Computed values

With DFT (r2SCAN), we obtain for PtNi3Fe2 (space group C2/m, #12) a DOS(E_F) of 0.72 per eV per atom.

Calculations on Co3NiPt4 (space group I4/mmm) with DFT (r2SCAN) yield a DOS(E_F) of 0.77 per eV per atom.

Calculations on Al8W3 (space group C2/m, #12) with DFT (r2SCAN) yield a DOS(E_F) of 0.065 per eV per atom.

Calculations on VU3Sb5 (space group P63/mcm, #193) with DFT (r2SCAN) yield a DOS(E_F) of 0.59 per eV per atom.

Calculations on Bi2AuPtSr (space group P21/m, #11) with r²SCAN+rVV10 yield a DOS(E_F) of 0.39 per eV per atom.

Calculations on FeLa4 (space group Fdd2, #43) with DFT (r2SCAN) yield a DOS(E_F) of 0.90 per eV per atom.

Calculations on Rh2MgY6 (space group Immm, #71) with DFT (r2SCAN) yield a DOS(E_F) of 0.97 per eV per atom.

Calculations on SnLa8Sb5 (space group I-4, #82) with r²SCAN+rVV10 yield a DOS(E_F) of 1.09 per eV per atom.

Calculations on PtRb2I5 (space group Cmmm, #65) with r²SCAN+rVV10 yield a DOS(E_F) of 0.082 per eV per atom.

Calculations on MnGe (manganese monogermanide) (space group P6/mmm, #191) with DFT (r2SCAN) yield a DOS(E_F) of 0.30 per eV per atom.

With DFT (r2SCAN), we obtain for La2Zn3Ge (space group Pmm2) a DOS(E_F) of 0.66 per eV per atom.

Calculations on SnAg2La8 (space group C2/m, #12) with DFT (r2SCAN) yield a DOS(E_F) of 1.02 per eV per atom.

With DFT (r2SCAN), we obtain for Cu2PdCoSc4 (space group R-3m, #166) a DOS(E_F) of 0.63 per eV per atom.

Calculations on Pd8AgGa2 (space group C2/m) with DFT (r2SCAN) yield a DOS(E_F) of 0.43 per eV per atom.

With DFT (r2SCAN), we obtain for La2MgFeC (space group P4/mmm) a DOS(E_F) of 0.77 per eV per atom.

With DFT (r2SCAN), we obtain for Sr2Ni5Cu5 (space group Pmmm) a DOS(E_F) of 0.60 per eV per atom.

Calculations on SrMnSb2 (space group P4/nmm) with r²SCAN+rVV10 yield a DOS(E_F) of 0.15 per eV per atom.

With DFT (r2SCAN), we obtain for Ga5CoEr (space group P4/mmm, #123) a DOS(E_F) of 0.25 per eV per atom.

With DFT (r2SCAN), we obtain for Sc6BiSe2S3 (space group C2/m, #12) a DOS(E_F) of 0.42 per eV per atom.

Calculations on CaSbTe2F (space group P4/nmm) with r²SCAN+rVV10 yield a DOS(E_F) of 0.019 per eV per atom.

With DFT (r2SCAN), we obtain for InPt2Mg (space group Pmm2, #25) a DOS(E_F) of 0.25 per eV per atom.

With DFT (r2SCAN), we obtain for V2MnTe4 (space group C2/m, #12) a DOS(E_F) of 0.27 per eV per atom.

With DFT (r2SCAN), we obtain for GaIrRuY2 (space group Imm2, #44) a DOS(E_F) of 0.52 per eV per atom.

With DFT (r2SCAN), we obtain for SnIn4Mg (space group C2/c, #15) a DOS(E_F) of 0.42 per eV per atom.

With DFT (r2SCAN), we obtain for Pt2Rh3Fe3 (space group Pmmm, #47) a DOS(E_F) of 0.65 per eV per atom.

Calculations on Ir2RhLa5 (space group Cmcm, #63) with DFT (r2SCAN) yield a DOS(E_F) of 0.63 per eV per atom.

Calculations on L12 Co3Ta (space group Pm-3m, #221) with DFT (r2SCAN) yield a DOS(E_F) of 0.67 per eV per atom.

Calculations on CuInTiS3 (space group Cmcm) with DFT (r2SCAN) yield a DOS(E_F) of 0.028 per eV per atom.

Calculations on CuBiBa2O6 (space group I4/mmm, #139) with DFT (r2SCAN) yield a DOS(E_F) of 0.056 per eV per atom.

With DFT (r2SCAN), we obtain for CuPt14Ti (space group P4/mmm, #123) a DOS(E_F) of 1.14 per eV per atom.

With DFT (r2SCAN), we obtain for W2Ta (space group C2/m, #12) a DOS(E_F) of 0.39 per eV per atom.

With DFT (r2SCAN), we obtain for Y4CoAl (space group C2/c) a DOS(E_F) of 0.76 per eV per atom.